DFT-r2SCAN predicts that a two-dimensional crystal of Pt1 S2 (in-plane strain: +1%, biaxial) has a computed E_g of 2.00 eV.
DFT-PBE gives Hg2 S4 Se1 Zn3 (Imm2, No. 44) ([100]–[010] shear strain: +4.5%) a computed E_g of 0.35 eV.
LDA (VWN) predicts that orthorhombic Ca2Si (ε_[010] = -2%, uniaxial) has a computed E_g of 0.25 eV. As measured, unstrained Ca2Si (Pnma) has a band gap of 0.9 eV (298 K, from conductivity slope or optical absorption edge, not stated which).
DFT-PBEsol gives Ba1 Ca1 Nb2 O6 (P4/mmm, No. 123) (-1% isotropic strain within the (001) plane) a computed E_g of 0.00 eV.
HSE06@PBE predicts that F1 Hg1 (I4/mmm, No. 139) has a computed E_g of 1.62 eV.
GW (G₀W₀@PBEsol) gives zinc-blende BP (F-43m) (+0.75% biaxial strain in the (001) plane) a computed E_g of 1.78 eV. In the lab, unstrained BP (zinc blende, F-43m) shows a band gap of 2.02 eV (single crystal, 298 K, indirect, photo-emf at Au contact).
LAK predicts that Br3 Cs2 Ge2 I3 (Cm, No. 8) has a computed E_g of 0.52 eV.
DFT-r2SCAN predicts that Co1 F2 (P42/mnm, No. 136) (remark: not the ground state) has a computed E_g of 1.53 eV.